{"compound": "amorphous SiO2 with 2.1 OSiMe3 and 2.1 OH per nm²", "system": "surface Si atom (bonded to O and 2 C, and to O of the adsorbate; 1.6 Å below the adsorbate-free surface's top heavy atom) beside reacted RuO4 (turned into CH3O4Ru (with CH3 from the slab, on Si)), areal coverage of 0.69 per square nanometer", "method": "r2SCAN ΔSCF on r2SCAN+rVV10 geometries", "remark": "its lab check passed, but had no case like this; one small patch, and a learned potential made the glass; the surface is metastable, as it has a lower form; other products may be lower", "core-level Si 2p3/2 binding energy (from the vacuum level of the adsorbate-free surface, calibrated to one measured line) [eV]": 106.35, "core-level Si 2p3/2 binding-energy shift (relative to the substrate's own line) [eV]": -2.03, "initial-state part of the Si 2p3/2 shift (relative to the substrate's own line) [eV]": -1.68, "final-state (screening) part of the Si 2p3/2 shift (relative to the substrate's own line) [eV]": -0.35}
{"compound": "bare Si(100) in the p(2×2) buckled-dimer reconstruction", "system": "surface Si atom (bonded to 3 Si, and to Cl of the adsorbate; 0.3 Å below the adsorbate-free surface's top heavy atom) beside reacted SiMe2Cl2 (split into C2H6ClSi (on Si) and Cl (on Si)), areal coverage of 0.85 per square nanometer", "method": "PBEsol ΔSCF on r2SCAN+rVV10 geometries", "remark": "its lab check passed, but had no case like this; other products may be lower", "core-level Si 2p3/2 binding energy (from the vacuum level of the adsorbate-free surface, calibrated to one measured line) [eV]": 105.12, "core-level Si 2p3/2 binding-energy shift (relative to the substrate's own line) [eV]": 0.78}
{"compound": "bare CoSi2(111) slab whose topmost trilayer is Si–Co–Si", "system": "surface Si atom (bonded to 3 Co and 2 Si, and to O of the adsorbate; level with the adsorbate-free surface's top heavy atom) beside intact adsorbed CO2, areal coverage of 0.91 per square nanometer", "method": "RPBE ΔSCF on r2SCAN+rVV10 geometries", "remark": "its lab check passed, but had no case like this", "core-level Si 2p3/2 binding energy (from the Fermi level, calibrated to one measured line) [eV]": 99.81, "core-level Si 2p3/2 binding-energy shift (relative to the substrate's own line) [eV]": 0.32}
{"compound": "bare (010) surface of NiSi (space group Pnma, b < a and b < c)", "system": "Si atom (bonded to 4 H, and to 2 Ni of the surface) of intact adsorbed SiH4, areal coverage of 0.89 per square nanometer", "method": "RPBE ΔSCF on r2SCAN+rVV10 geometries", "remark": "its lab check passed, but had no case like this; the thin slab distorts; the surface is metastable, as it has a lower form; at best metastable, as a reacted form is lower", "core-level Si 2p3/2 binding energy (from the Fermi level, calibrated to one measured line) [eV]": 100.19, "core-level Si 2p3/2 binding-energy shift (relative to the substrate's own line) [eV]": 0.52}
{"compound": "H/Si0.5Ge0.5(100)-(2×1) with two H per dimer, one on each atom", "system": "Si atom (in F2Si; bonded to 2 F, and to Si and Ge of the surface) of reacted SiF2 (inserted into a surface Ge-Si bond), areal coverage of 0.82 per square nanometer", "method": "PBEsol ΔSCF on r2SCAN+rVV10 geometries", "remark": "its lab check passed, but had no case like this; one random arrangement of the alloy; other products may be lower", "core-level Si 2p3/2 binding energy (from the vacuum level of the adsorbate-free surface, calibrated to one measured line) [eV]": 106.18, "core-level Si 2p3/2 binding-energy shift (relative to the substrate's own line) [eV]": 2.10}